Calculations on an O atom (bonded to 1 In and 3 Zn; 2.95 Å from the defect) at interstitial H (charge +1; as a hydroxyl; nearest metals Zn at 2.2 Å, Zn at 2.5 Å, In at 2.6 Å, In at 2.6 Å and In at 2.8 Å) in a-InZnO (In:Zn = 1:2) with r²SCAN (remark: such values missed their lab check; a learned potential made the glass) yield a ¹⁷O quadrupolar coupling constant C_Q of 2.29 MHz and an asymmetry parameter of the nuclear quadrupole interaction of 0.56. With GGA-PBEsol, we obtain for tetragonal (P42/nmc) ZrO2 with N on 1.56% of the anion sites and H on 1.56% of the anion sites (stress-free, Zr32O62NH cell) (remark: the same calculation in r2SCAN+rVV10 missed its lab check) an energy referenced to the polar Pca21 structure of 24.4 meV per formula unit.